Simulation summary

Calculations on HF-mediated Si–O bond scission in the SiO2 model cluster SiF3-OSiH3 in water (4 added explicit waters, c(etchant) = 1 mol/L, along the associative path) with r²SCAN-D4/SMD//B3LYP-D4 (remark: this method missed its lab check) yield a free energy of activation ΔG_act (25 °C, max. rise from reactants or any prior minimum) of 25.5 kJ mol⁻¹ and a log10(k_Eyring/s⁻¹) per bond at 25 °C with 1 mol/L etchant of 8.3.